First-principles data

TaFe4Si (P63mc) / r2SCAN with spin-orbit coupling, self-consistent / magnetic anisotropy energy density K calculated self-consistently with r²SCAN: -1.30 MJ/m³ / magnetocrystalline anisotropy energy (MAE) per magnetic atom from self-consistent r²SCAN calculations: -0.152 meV
Fe3Ni (P63/mmc) / r2SCAN with spin-orbit coupling, self-consistent / magnetic anisotropy energy density K calculated self-consistently with r²SCAN: 0.21 MJ/m³ / magnetocrystalline anisotropy energy (MAE) per magnetic atom from self-consistent r²SCAN calculations: 0.016 meV
Y4Co19Ir (Amm2) / r2SCAN with spin-orbit coupling, self-consistent / magnetic anisotropy energy density K calculated self-consistently with r²SCAN: 3.97 MJ/m³ / magnetocrystalline anisotropy energy (MAE) per magnetic atom from self-consistent r²SCAN calculations: 0.441 meV
Co2IrSb (I-4m2) / r2SCAN with spin-orbit coupling, self-consistent / magnetic anisotropy energy density K calculated self-consistently with r²SCAN: -2.78 MJ/m³ / magnetocrystalline anisotropy energy (MAE) per magnetic atom from self-consistent r²SCAN calculations: -0.477 meV